| compound | theory | remark | minimum energy thermochemically required for the reaction at 0 K [eV] |
|---|---|---|---|
| gas-phase ion-pair formation e⁻ + Si(allyl)Cl3 → Si(allyl)Cl2⁺ + Cl⁻ + e⁻ | r2SCAN-D4//ωB97X-D3(BJ) | not checked against measurements | 8.14 |
| appearance of I⁺ from gaseous GaFI under electron impact (co-products: GaF + 2 e⁻) | CCSD(T)//ωB97X-D3(BJ) | not checked against measurements | 10.90 |
| gas-phase dissociative electron attachment e⁻ + GeMe3(NH2) → GeMe3⁻ + NH2 | B2GP-PLYP-D3(BJ)//ωB97X-D3(BJ) | not checked against measurements | 2.62 |
| gas-phase ion-pair formation e⁻ + GeMe3(SiMe3) → GeMe3⁻ + SiMe3⁺ + e⁻ | B2GP-PLYP-D3(BJ)//ωB97X-D3(BJ) | not checked against measurements | 8.28 |